Computed values

Ta5NbN6 (P-62m), (10-10) surface, 13.5 Å film by rev-vdW-DF2 → vacuum work function 4.92 eV
HfZr2Ni3Al3 (Amm2), (010) surface, 11.8 Å film by DFT (PBE) → vacuum work function 3.67 eV
molybdenum mononitride (No. 194), (11-20) surface plane, 5.6 Å film by DFT-LDA → vacuum work function 4.48 eV; vs experimental value: MoN (phase not stated): work function = 5.33 eV (capacitor top electrode material)
MoW5 (No. 65), (0 1 0) surface plane, 6.8 Å film by DFT-LDA → vacuum work function 4.85 eV
Mo2W, slab model of the (110) surface, about 9 Å thick, with Re for the outermost Mo by DFT-LDA → vacuum work function 5.18 eV
NbTi (No. 65), (1 0 0) surface plane, 8.1 Å film by DFT-LDA → vacuum work function 3.18 eV
Si2TaTi (No. 65), (1 0 0) surface plane, 7.1 Å film by PW91 → vacuum work function 4.10 eV
Hf4N3 (I4/mmm), (100) surface, 9.0 Å film by r2SCAN meta-GGA → vacuum work function 2.82 eV